DFT results

r²SCAN+rVV10//rev-vdW-DF2 gives N2 adsorbed on Ru(0001) precovered with 2.5 acac per nm² (1.59 nm² cell, acac: acetylacetonate) (remark: the same calculation in rev-vdW-DF2 missed its lab check on clean surfaces; the clean surface's cell may differ in width) a weakening of adsorption relative to the clean surface (positive if weaker) of 0.04 eV.